According to PBEsol, Zr2PdZn3In2 (space group #115) (cell parameters taken from Zr2PdCu3In2) has a room-temperature resistivity of 80.7 μΩ cm.
At the PBEsol level, LaNi2Mg (space group R-3m) shows a room-temperature resistivity of 27.2 μΩ cm.
At the PBEsol level, SrZn (space group #166) shows a room-temperature resistivity of 34.1 μΩ cm.
At the r²SCAN level, V4LiCuC2 (space group #187) shows a room-temperature resistivity of 72.7 μΩ cm.
At the r²SCAN level, Au2LiZn4 (space group #166) shows a room-temperature resistivity of 9.4 μΩ cm.
At the PBEsol level, TiMo2SiC2 (space group #194) shows a room-temperature resistivity of 71.2 μΩ cm.
At the r²SCAN level, Pt2ZnAl (space group #123) shows a room-temperature resistivity of 5.6 μΩ cm.
According to PBEsol, TaZnGaSi (space group #119) has a room-temperature resistivity of 35.6 μΩ cm.
At the r²SCAN level, HfAgNiAl (space group #186) shows a room-temperature resistivity of 41.4 μΩ cm.
At the PBEsol level, ZrRuPtZn (space group Pmmm) shows a room-temperature resistivity of 9.5 μΩ cm.
According to r²SCAN, Cu3Ni (space group #25) has a room-temperature resistivity of 3.7 μΩ cm. Measurements on Cu0.75Ni0.25 (alloy, Fm-3m) find a resistivity of 30.6 μΩ cm (polycrystal, 293 K, annealed, nominal composition).
According to r²SCAN, CaRh2B2 (space group #70) has a room-temperature resistivity of 38.6 μΩ cm.
According to r²SCAN, YNb2Ge2 (space group #139) has a room-temperature resistivity of 13.5 μΩ cm.
According to PBEsol, MgPd2Zn (space group #123) has a room-temperature resistivity of 3.9 μΩ cm.
According to PBEsol, TiCo2ZnGe2 (space group P-3m1) has a room-temperature resistivity of 39.9 μΩ cm.
At the r²SCAN level, Zr2InC MAX phase shows a room-temperature resistivity of 15.2 μΩ cm.
At the r²SCAN level, ZrAuZnSn (space group Pmmm) shows a room-temperature resistivity of 22.4 μΩ cm.
At the r²SCAN level, BaAgSi3 (space group #107) shows a room-temperature resistivity of 21.6 μΩ cm.
At the r²SCAN level, Ta2Al3 (space group C2/m) (on the lattice of V2Al3) shows a room-temperature resistivity of 21.3 μΩ cm.
According to r²SCAN, Zr2SbP (space group #194) has a room-temperature resistivity of 30.6 μΩ cm.
At the r²SCAN level, TaRuCoZn (space group #216) (remark: doubtful) shows a room-temperature resistivity of 18.0 μΩ cm.
At the r²SCAN level, Pt2CuAl5 (space group #6) shows a room-temperature resistivity of 19.3 μΩ cm.
At the PBEsol level, ZrPtGe2 (space group #129) (cell parameters taken from ZrCoGe2) shows a room-temperature resistivity of 20.7 μΩ cm.
At the r²SCAN level, NbPt (space group P4/mmm) shows a room-temperature resistivity of 9.8 μΩ cm.
At the r²SCAN level, CaYTiPt2 (space group #119) shows a room-temperature resistivity of 57.4 μΩ cm.
At the PBEsol level, NbZn2Mg (space group P4/mmm) (on the lattice of NbZn2Al) shows a room-temperature resistivity of 12.2 μΩ cm.
According to r²SCAN, Hf3NbC2N2 (space group P-6m2) (on the lattice of Hf3ZrC2N2) has a room-temperature resistivity of 38.3 μΩ cm.
According to r²SCAN, TaPt2 (space group #63) has a room-temperature resistivity of 22.8 μΩ cm.
At the PBEsol level, YZr3 (space group P4/mmm) (remark: doubtful) shows a room-temperature resistivity of 78.6 μΩ cm.
At the r²SCAN level, Mo4CoSi (space group #97) shows a room-temperature resistivity of 93.6 μΩ cm.
According to PBEsol, copper(II) oxide (space group #131) (uniaxial strain ∥ [001]: -1.2%) has a room-temperature resistivity of 33.3 μΩ cm.
At the r²SCAN level, Ti6GaSb (space group #200) (remark: doubtful) shows a room-temperature resistivity of 113.5 μΩ cm.